First-principles data

Crystal, Space group, Method, Remark, Largest atomic magnetic moment [Bohr magnetons], net magnetization [T], abs(P(EF)) [%]
Au₁₀Zr₂₄C₁₂PS, P2₁/m, DFT-r2SCAN, the magnetic order is undecided, 0.03, 0.02, 2